Computed values

Ga3In4P3As4 (Cm), neutral Ga_As center (site 1 of 4), 42-atom cell, chemical potentials of the pure elements / PET-OMat-S (machine-learned potential) / formation energy 1.7 eV
SnAlCu14 (Amm2), neutral V_Cu center (site 7 of 7), 48-atom cell, chemical potentials of the pure elements / r2SCAN meta-GGA / formation energy 0.9 eV